First-principles data

silanol-terminated SiO2(101) in the α-cristobalite structure, α_OH = 4.9 OH/nm² (single silanols only), reaction O-MoOCl3* + H2O → O-MoOCl2(OH)* + HCl (co-reactant's ligand exchange; following O-H* + MoOCl4 → O-MoOCl3* + HCl; the grafted Mo is bonded to one O of the surface), 1.63 nm² supercell by rev-vdW-DF2//r2SCAN+rVV10 (remark: r2SCAN+rVV10 missed its lab check on barriers) => activation barrier (from the adsorbed state) 0.54 eV, transition-state energy (relative to the separated reactants) -0.30 eV, reverse barrier (from the adsorbed products) 0.03 eV, overall barrier (largest rise from any state to a later one, desorption included) 1.03 eV